| Formula | System | Functional | Remark | Hf 4f7/2 BE (vs. E_vac of the adsorbate-free surface, one-point calibration to experiment) [eV] |
|---|---|---|---|---|
| surface-hydroxylated m-HfO2(001) (7.6 OH_br/nm²) | surface Hf atom (bonded to 7 O; 1.3 Å below the adsorbate-free surface's top heavy atom) beside reacted XeF2 (split into Xe (with no bond to the surface) and 2 × F (on Hf)), coverage = 0.95/nm2 | r²SCAN ΔSCF on r²SCAN+rVV10 geometries | its lab check passed, but had no case like this; its calibration, in a metal, may not carry over; other products may be lower; less sure for a transition metal in a compound | 21.75 |